Calculations on WCu3 (Fm-3m) with r2SCAN yield a density of 12.38 g/cm³, an energy above competing phases of 462 meV/atom, a cohesive energy of 4.45 eV/atom and a states at Fermi level of 0.58 per eV per atom.

Calculations on Na2AgGaBi2 (P3m1) with r2SCAN+rVV10 yield a density of 6.99 g/cm³, an energy above competing phases of 54 meV/atom, a cohesive energy of 2.47 eV/atom and a states at Fermi level of 0.27 per eV per atom.

With HSE06, we obtain for NiCoMnMo4B7N7S8Cl6 (P3) a theoretical least direct gap of 1.85 eV.

With r2SCAN, we obtain for CdIn2GeAs4 (I-42m) a formation energy of -0.26 eV/atom.

With r2SCAN, we obtain for Ta3N2 (R-3c) a formation energy of -1.06 eV/atom.

With r2SCAN, we obtain for TiMo3Sn2 (P3m1) a density of 7.32 g/cm³, an energy above competing phases of 72 meV/atom, a cohesive energy of 4.74 eV/atom and a states at Fermi level of 0.49 per eV per atom.

With r2SCAN+rVV10, we obtain for Pt3CTe (P2_1/c) a volume of 17.9 Å³/atom.

Calculations on Ag2ZnPtS4 (P1) with r2SCAN+rVV10 yield a formation energy of -0.40 eV/atom.